1. Ag substituted at the Hf position in non-crystalline Hf41Si11N48, averaged over sites: DFT (r2SCAN) (remark: not checked against measurements; a learned potential made the glass; some hops differ from the host atom's; sites were chosen for an easy hop of the host's atom) binding energy of the solute–V_Hf pair at neighbouring sites (positive = bound) -0.44 eV